Q: What does r2SCAN+U give for AlCo2Ba2F11 in No. 145?
A: The formation energy is -3.44 eV per atom.